First-principles data

HSE06 predicts that a neutral Sr vacancy in Sr2Au6Ge3 (P31m) (33-atom cell, from the pure elements) (remark: doubtful: it includes the strain energy of another functional's geometry) has an energy of formation of 3.4 eV. MACE-MPA-0 (machine-learned potential) gives a neutral Ir vacancy in Zr2IrCo3 (R-3m) (24-atom cell, from the pure elements) an energy of formation of 3.4 eV. PBEsol predicts that a neutral Ga_In center (site 3 of 3) in In₃Ga₅Sb₈ (Pmm2) (32-atom supercell, elemental reference states) has an energy of formation of -0.1 eV. HSE06+D3(BJ) predicts that a neutral Vac_Mo center (site 2 of 2) in Mo₂V₂S₇Se (P3m1) (36-atom supercell, elemental reference states) (remark: doubtful: it includes the strain energy of another functional's geometry) has an energy of formation of 7.3 eV. r2SCAN+D3(BJ)-ATM predicts that a neutral V_Cd center (site 6 of 6) in Cd₆SSeTe₄ (P3m1) (36-atom supercell, elemental reference states) (remark: doubtful: it includes the strain energy of another functional's geometry) has an energy of formation of 3.7 eV. vdW-DF3-opt2 gives a neutral B vacancy (site 4 of 4) in B6N5P (Pmm2) (48-atom cell, from the pure elements) (remark: doubtful: it includes the strain energy of another functional's geometry) an energy of formation of -0.4 eV. r2SCAN+D3(BJ) predicts that a neutral C vacancy (site 2 of 2) in GeC (P2/m) (32-atom cell, Ge-rich) (remark: doubtful) has an energy of formation of 3.1 eV. r2SCAN gives a neutral V_Zr center (site 1 of 2) in HfZr₃O₈ (C222) (36-atom supercell, elemental reference states) an energy of formation of 18.5 eV. SG4 predicts that a neutral Pd_In center (next to 5 In and 6 Pd) in PdIn (C2/m) (In-rich case, periodic cell with 30 atoms) (remark: doubtful: it includes the strain energy of another functional's geometry) has an energy of formation of 2.2 eV. PBEsol predicts that a neutral V_Mg center (8-fold site) in Mg₃Pd₄Sb (R3̄m) (32-atom supercell, elemental reference states) has an energy of formation of 2.6 eV. HSE06 predicts that a neutral Co vacancy in CaCo4P2 (P42/mnm) (28-atom cell, from the pure elements) (remark: doubtful: it includes the strain energy of another functional's geometry) has an energy of formation of -6.6 eV. HSE06 gives a neutral Auᵢ center in trigonal barium silicide (Ba-rich case, periodic cell with 27 atoms) (remark: doubtful: it includes the strain energy of another functional's geometry) an energy of formation of 1.4 eV.